{"formula": "HoAu₃Al₇", "sg": "R-3c", "xc": "r2SCAN", "volume-normalized absorption cross section of a small nanosphere in water (400–700 nm) [μm²/μm³]": 9.7, "volume-normalized absorption cross section of a small nanosphere in water (700–1350 nm) [μm²/μm³]": 3.4}